Simulation summary

1. amorphous In-Zn-O with In:Zn = 1:1, Zn atom (neighbours O at 1.86, 1.87 and 1.95 Å; nearest metal Zn at 2.56 Å; 2.09 Å from the defect) at an O vacancy (charge +2; the missing O was bonded to 1 In and 2 Zn; nearest metals Zn at 2.1 Å, Zn at 2.1 Å, In at 2.5 Å, In at 3.4 Å and Zn at 3.5 Å): r2SCAN meta-GGA (remark: such values missed their lab check; a learned potential made the glass) C_Q (e²qQ/h) of ⁶⁷Zn 48.6 MHz, EFG asymmetry parameter η 0.47
2. amorphous In-Zn-O with In:Zn = 1:5, Zn atom (bonded to 4 O at 1.94 to 2.04 Å), pristine structure from quench run 4: r2SCAN with semicore states (remark: such values missed their lab check; a learned potential made the glass) C_Q (e²qQ/h) of ⁶⁷Zn -8.5 MHz